Calculated properties

compound	case	theory	result
zinc blende GaN co-doped with 25% Mg and 8.33% Mo on the cation sites	relaxed lattice parameters and positions (zero stress), one Ga$_{32}$Mg$_{12}$Mo$_4$N$_{48}$ SQS, no configurational averaging	r²SCAN+rVV10	effective coordination number of Ga 3.8; average bond length of Ga 1.947 Å; effective coordination number of Mg 3.8; average bond length of Mg 2.047 Å; effective coordination number of Mo 4.0; average bond length of Mo 1.867 Å
(Ca, Zr)-codoped w-GaN with Ca on 16.7% and Zr on 16.7% of cation sites	(0001) epitaxial film, +2% biaxial strain, alloy modeled by one Ga$_{32}$Ca$_8$Zr$_8$N$_{48}$ SQS	r²SCAN+rVV10	effective coordination number of Ga 3.9; average bond length of Ga 1.977 Å; effective coordination number of Ca 4.1; average bond length of Ca 2.313 Å; effective coordination number of Zr 4.0; average bond length of Zr 2.082 Å
zinc blende GaN with Li on 12.5% of the cation sites and Ti on 25% of the cation sites	stress-free, one quasi-random Ga30Ti12Li6N48 cell	r²SCAN+rVV10	effective coordination number of Ga 3.9; average bond length of Ga 1.944 Å; effective coordination number of Li 3.7; average bond length of Li 2.025 Å; effective coordination number of Ti 3.9; average bond length of Ti 1.918 Å
(Be, Zr)-codoped w-GaN with Be on 25% and Zr on 25% of cation sites	relaxed lattice parameters and positions (zero stress), one Ga$_{24}$Be$_{12}$Zr$_{12}$N$_{48}$ SQS, no configurational averaging	r²SCAN+rVV10	effective coordination number of Ga 3.9; average bond length of Ga 1.948 Å; effective coordination number of Be 3.5; average bond length of Be 1.772 Å; effective coordination number of Zr 4.2; average bond length of Zr 2.086 Å